[r2SCAN on r2SCAN+rVV10 geometries] bare Mo(110) slab, surface Mo atom (bonded to 10 Mo, and to O of the adsorbate; level with the adsorbate-free surface's top heavy atom; one of 2 alike) beside reacted SOCl2 (split into S (on Mo), O (on Mo) and 2 × Cl (on Mo)), θ = 0.89 nm⁻² (remark: other products may be lower): Bader charge of Mo (ground state) = 0.33 e, Bader charge of Mo (with the core hole, counting its charge) = -0.12 e, range of the initial-state Mo 3d5/2 shifts over the like atoms (highest less lowest) = 0.18 eV
[r2SCAN ΔSCF on r2SCAN+rVV10 geometries] bare Ru(0001) slab, C atom (bonded to H, 2 C and Ru; one of 5 alike) of intact adsorbed RuCpEt(CO)2, θ = 0.99 nm⁻² (remark: not checked against measurements; at best metastable, as a reacted form is lower): core-level C 1s binding-energy shift (relative to C bonded to H, 2 C and Ru in gaseous RuCpEt(CO)2, after adding the adsorbate-free surface's work function) = -1.19 eV, initial-state part of the C 1s shift (relative to C bonded to H, 2 C and Ru in gaseous RuCpEt(CO)2, after adding the adsorbate-free surface's work function) = 1.08 eV, final-state (screening) part of the C 1s shift (relative to C bonded to H, 2 C and Ru in gaseous RuCpEt(CO)2, after adding the adsorbate-free surface's work function) = -2.27 eV
[HSE06 ΔSCF on r2SCAN+rVV10 geometries] clean (-111) face of HfO2 in the monoclinic phase, C atom (bonded to 4 F) of intact adsorbed CF4, θ = 0.76 nm⁻² (remark: not checked against measurements; less sure, as electrons probably drifted into a level that the hole pulls down): core-level C 1s binding-energy shift (relative to C bonded to 4 F in gaseous CF4) = -0.37 eV
[r2SCAN] V_O–H complex with a single H in low-density a-InGaZnO4 (density 5.24 g/cm³), H sitting 1.53 Å from the Ga it is bonded to, first O neighbour of H at 2.36 Å, defect in the -1 charge state (remark: a learned potential made the glass; this method's wavenumbers just missed their lab check): highest harmonic wavenumber of H = 2049 cm-1, Bader charge of H = -0.40 e
[scalar-relativistic ωB97M-V] an isolated pair of neutral Tc and Os atoms, lowest electronic state found, classical scattering by the repulsive part of the potential, by centre-of-mass energy (remark: not checked against measurements): momentum-transfer cross section (at 100 eV) = 4.73 Å², momentum-transfer cross section (at 300 eV) = 3.26 Å², momentum-transfer cross section (at 1000 eV) = 1.96 Å², momentum-transfer cross section (at 3000 eV) = 1.11 Å²
[r2SCAN on HSE06 geometries] Si2N2O in Cmc21, vacancy of O next to a vacancy of Si, charge -1, spin 1/2, about C1 symmetry, nucleus: O with 2 Si at 1.61 to 1.63 Å, 2.79 Å from the atom with the most spin: quadrupole coupling eQVzz/h of ¹⁷O = -5.18 MHz, net spin on the atom (in its Voronoi cell) = -0.001 electrons
[r2SCAN + T-matrix and Boltzmann transport] aluminum nitride (AlN), B_Al center, neutral defects, 1 × 10²⁰ cm⁻³, directionally averaged (remark: this method missed its lab check): lattice thermal conductivity at 200 K = 477 W/(m K), lattice thermal conductivity at 400 K = 180 W/(m K), lattice thermal conductivity at 600 K = 114 W/(m K)
[ωB97M-V//ωB97X-D3(BJ)] the gas-phase dissociative ionization e⁻ + thd → (CH3)3CCCHC(O)C(CH3)3⁺ + O + 2 e⁻, parent molecule: the neutral radical of the 2,2,6,6-tetramethyl-3,5-heptanedionato ligand (remark: not checked against measurements): thermochemical threshold energy at 0 K = 12.26 eV
[optB88-vdW//rev-vdW-DF2] the reaction Cu(P(CH3)3)(acac)(g) + 9/2 [AlH(CH3)2]2(g) → CuAl2(s) + AlH2(acac)(g) + 6 Al(CH3)3(g) + P(CH3)3(g) + 7/2 H2(g), acac: acetylacetonate (remark: this method missed its lab check, putting depositions too far uphill): electronic reaction energy = 1.40 eV, reaction free energy with each gas at 1 bar (200 °C) = -3.08 eV, reaction free energy with each gas at 1 bar (300 °C) = -3.92 eV, reaction free energy with each gas at 1 bar (400 °C) = -4.76 eV
[r2SCAN ΔSCF on r2SCAN+rVV10 geometries] pristine CoSi2(111) terminated by a complete Si–Co–Si triple layer, surface Si atom (bonded to 3 Co and 3 Si, and to C of the adsorbate; 0.1 Å below the adsorbate-free surface's top heavy atom) beside intact adsorbed CF3, θ = 0.91 nm⁻² (remark: its lab check passed, but had no case like this; at best metastable, as a reacted form is lower): core-level Si 2p3/2 binding energy (from the Fermi level, calibrated to one measured line) = 99.03 eV, core-level Si 2p3/2 binding-energy shift (relative to the substrate's own line) = -0.36 eV, initial-state part of the Si 2p3/2 shift (relative to the substrate's own line) = -0.37 eV, final-state (screening) part of the Si 2p3/2 shift (relative to the substrate's own line) = 0.01 eV
[harmonic transition-state theory on RPBE//rev-vdW-DF2] reaction Ru(chd)(CO)2* → Ru(chd)(CO)* + CO* on Al-terminated RuAl(100), chd: 1,3-cyclohexadiene: log10 of the forward rate constant in s⁻¹ (200 °C) = -3.6, log10 of the forward rate constant in s⁻¹ (300 °C) = -0.8, log10 of the forward rate constant in s⁻¹ (400 °C) = 1.2, log10 of the backward rate constant in s⁻¹ (300 °C, per site at unit coverages) = 1.8
[PBEsol ΔSCF on r2SCAN geometries] gallium nitride (GaN), Si_Ga-V_Ga associate, charge -2, atom: Si with 4 N at 1.69 to 1.81 Å, part of the defect (remark: such values missed their lab check; the frozen core may make Si's shifts 10 to 20% too large): core-level Si 2p binding-energy shift (relative to Si on Ga's site at charge +1) = -1.44 eV
[r2SCAN+rVV10] polar orthorhombic (Pca21) HfO2 with Ti on 6.25% of the cation sites, (001) film at -1% biaxial strain, one quasi-random Hf30Ti2O64 cell, single domain, axis 1 the long one and 3 along the polarization as counted from fluorite (remark: not checked against measurements): elastic constant C11 = 437 GPa, elastic constant C22 = 421 GPa, elastic constant C33 = 420 GPa, elastic constant C23 = 142 GPa, elastic constant C13 = 126 GPa, elastic constant C12 = 176 GPa
[r2SCAN+rVV10] pseudomorphic Zr film on Nb(100), 1 monolayer: work function = 3.50 eV, shortest distance from the first layer to substrate Nb = 2.90 Å, Bader charge per atom of the first layer = 0.39 e, magnitude of the top layer's Hirshfeld spin moment per atom = 0.00 μB, top layer's d-band centre relative to the Fermi level = 1.51 eV
[HSE06 ΔSCF on r2SCAN geometries] amorphous mixed oxide of indium, gallium and zinc in the atomic proportions 1:3:2, Ga atom (neighbours O at 1.87, 1.91 and 1.92 Å; H at 1.62 Å; nearest metal Zn at 2.88 Å; 1.62 Å from the defect) at an O vacancy holding one H (charge +1; as H on metal; the missing O was bonded to 1 Ga and 3 Zn; nearest metals Ga at 1.7 Å, Zn at 2.1 Å, Zn at 2.1 Å, Zn at 2.3 Å and Ga at 3.0 Å) (remark: not checked against measurements; a learned potential made the glass; without the cell's charged background, about 0.2 eV higher per unit of positive charge): core-level Ga 2p binding-energy shift (relative to its element's mean in the defect-free film) = 0.50 eV
[optB88-vdW//rev-vdW-DF2] CH3C(CH3)NC(a) → CH3C(CH2)NC(a) + H(a) on NiSi(111)-Ni/Si (remark: not checked against measurements; the surface itself rearranges): reaction energy (each species adsorbed separately) = -0.21 eV
[r2SCAN+rVV10] glassy Si3N4, reaction Si-N + H2S → Si-SH + H-N of one molecule with one Si-N bond, state: product, site: one 1.78 Å bond selected for low TS energy, attacked Si neighbours: 4 N, leaving N neighbours: 3 Si, angles to the bond at N: 108°, 112° (remark: a learned potential made the glass; other bonds change too; the molecule splits at another bond first; the attacked bond doesn't fully break): distance from the attacked Si to the leaving N = 2.01 Å, distance from the attacked Si to the molecule's S = 2.31 Å, distance from the molecule's S to the transferred H = 2.17 Å, distance from the leaving N to the transferred H = 1.06 Å
[rev-vdW-DF2] AlHCp adsorbed on Al-terminated Al3Ti(110): shortest bond from adsorbate Al to surface Ti = 2.57 Å, shortest bond from adsorbate Al to surface Al = 2.62 Å, shortest bond from adsorbate H to surface Al = 1.79 Å, longest C-C bond length within the adsorbate = 1.45 Å, longest Al-C bond length within the adsorbate = 2.46 Å, Al-H bond length within the adsorbate = 1.79 Å
[B2GP-PLYP-D3(BJ)//ωB97X-D3(BJ)] gas-phase dissociative electron attachment e⁻ + Sn(iPr)(NMe2) → Sn(iPr) + NMe2⁻ (remark: not checked against measurements): thermochemical threshold energy at 0 K = 2.33 eV
[rev-vdW-DF2] N2H4 coadsorbed with acac on Rh(111) (acac preadsorbed at 1.3 nm⁻²), 1.57 nm² cell, acac: acetylacetonate: shortest bond from adsorbate N to surface Rh = 2.12 Å, longest N-H bond length within the adsorbate = 1.05 Å, N-N bond length within the adsorbate = 1.47 Å
[DD-r2SCAN] β-Ga2O3 in C2/m, interstitial H next to interstitial H, in its lowest form at each charge (remark: not checked against measurements): lowest principal value of the elastic dipole (positive if it expands the crystal) (charge 0) = 5.9 eV, middle principal value of the elastic dipole (positive if it expands the crystal) (charge 0) = 7.2 eV, highest principal value of the elastic dipole (positive if it expands the crystal) (charge 0) = 10.5 eV
[rev-vdW-DF2] adlayer of cod on Al/Ir-terminated IrAl(110), 1.02 nm² cell, cod: 1,5-cyclooctadiene (remark: not checked against measurements): mean adsorption energy per adsorbate (negative if bound) (1.0 per nm²) = -1.85 eV, mean adsorption energy per adsorbate (negative if bound) (2.0 per nm²) = -1.51 eV, mean adsorption energy per adsorbate (negative if bound) (2.9 per nm²) = -1.34 eV
[LAK on r2SCAN geometries] amorphous mixed oxide of indium, gallium and zinc in the atomic proportions 1:4:1, Ga atom (neighbours O at 1.83, 1.88 and 1.95 Å; nearest metal Zn at 3.04 Å; 1.77 Å from the defect) with the most spin in its sphere at an O vacancy (charge +1; the missing O was bonded to 3 Ga; nearest metals Ga at 1.8 Å, Ga at 2.4 Å, Ga at 2.8 Å, Ga at 2.9 Å and Ga at 3.1 Å) (remark: a learned potential made the glass; this form is never the stable one in HSE06): net s spin on the atom (in its PAW sphere) = 0.161 electrons, net p spin on the atom (in its PAW sphere) = 0.129 electrons, net d spin on the atom (in its PAW sphere) = -0.002 electrons
[CCSD(T)//ωB97X-D3(BJ)] gas-phase ion-pair formation e⁻ + SiCl(OMe) → SiCl⁺ + OCH3⁻ + e⁻ (remark: not checked against measurements): thermochemical threshold energy at 0 K = 10.60 eV
[harmonic transition-state theory on optB88-vdW//rev-vdW-DF2] SiI2CH2CHCH2(ads) → CH2CHCH2(ads) + SiI2(ads) on mixed-terminated (Co/Si) CoSi(100) (remark: the same calculation in rev-vdW-DF2 missed its lab check on barriers; close to its periodic image, so may depend on the cell's size): log10 of the backward rate constant in s⁻¹ (300 °C, per site at unit coverages) = 3.7
[ωB97M-V/SMD//B3LYP-D4] aqueous Si(NH2)3-NHBH2 + HF2⁻ reaction (Si–N cleavage, SiBN cluster model), 3 added explicit waters, c(etchant) = 1 mol/L, associative path instead of the lowest path located (remark: this method missed its lab check; ωB97M-V's Si-N barriers are far below those from measured etch rates): Gibbs energy barrier at 25 °C (largest rise from the reactants or any minimum reached first) = 102.8 kJ/mol
[ωB97X-D3(BJ)] first-order saddle point along the gas-phase silylation pathway from TiCl4 + Si2Cl6 to Ti(SiCl3)Cl3 + SiCl4, on the singlet surface: Ti-Cl distance (breaking bond) = 2.53 Å, Ti-Cl Mayer bond order (breaking bond) = 0.49, Si-Si distance (breaking bond) = 2.74 Å, Si-Si Mayer bond order (breaking bond) = 0.43, Ti-Si distance (forming bond) = 2.73 Å, Ti-Si Mayer bond order (forming bond) = 0.43
[r2SCAN+rVV10] wurtzite-structure GaN with 33.3% of its cation sites occupied by In, (0001) film, +3% biaxial strain, one Ga32In16N48 SQS: volume per cation site = 26.19 Å³, c/a ratio = 1.547, mean internal parameter u = 0.3863, mean in-plane stress (positive if tensile) = 9.9 GPa
[one-shot HSE06 on r2SCAN+rVV10 orbitals and geometries] freestanding (100)-oriented cubic fluorite CeO2 (Fm-3m) film 3 cation layers thick, bare surfaces (remark: this method missed its lab check; the k-mesh can miss a band edge): ionisation energy (from the bulk band edge, mean of both faces) = 8.03 eV
[r2SCAN with semicore states] amorphous mixed oxide of indium, gallium and zinc in the atomic proportions 2:1:1, Zn atom (bonded to 4 O at 1.93 to 2.09 Å), pristine structure from quench run 2 (remark: such values missed their lab check; a learned potential made the glass): quadrupole coupling C_Q of ⁶⁷Zn = 16.2 MHz
[r2SCAN+rVV10] initially uncovered monoclinic-phase ZrO2 (-111) facet following adsorption of 1.5 HF per square nanometre, in-plane supercell area: 1.33 nm2 (remark: from a provisional projection): mean ICOHP of the intact back bonds to Zr before the modification (surface O bonded to 1 H of the added atoms) = -6.47 eV, mean ICOHP of the intact back bonds to Zr after the modification (surface O bonded to 1 H of the added atoms) = -3.79 eV
[PBE0-D3(BJ)/SMD//B3LYP-D4 with 12 explicit outer waters] aqueous-phase ligand substitution [Co(H2O)6]²⁺ + C4H5NO4²⁻ → [Co(C4H5NO4)(H2O)3] + 3 H2O, ligand, in any protonation state: iminodiacetate (remark: the same calculation in ωB97M-V/SMD missed its lab check; the method's mean absolute error on like measurements is 2.2 log units; a structure keeps a stray imaginary mode): log10 of the binding constant at 25 °C = 15.2